Simulation summary

r2SCAN+rVV10//rev-vdW-DF2 gives Ru(Me-amd)2(CO)2 adsorbed on Ru(10-15) precovered with 5.9 Al per nm² (1.69 nm² cell, Me-amd: N,N'-dimethylacetamidinate) (remark: the same calculation in rev-vdW-DF2 missed its lab check on clean surfaces) an adsorption energy (negative if bound) of -4.72 eV.

RPBE on r2SCAN geometries gives vanadium diffusing by the vacancy mechanism in Ta2C (space group P-3m1, trigonal) (Ta-substitutional, in a pair with V_Ta, rich limits at Δμi = 0 or zero vacancy formation energy, whichever is reached first, without other compounds) (remark: the same calculation in r2SCAN missed its lab check; diffusion in real samples may be far faster) an activation energy of diffusion with equilibrium vacancies (Ta-rich) of 8.23 eV and an activation energy of diffusion with equilibrium vacancies (C-rich) of 7.24 eV.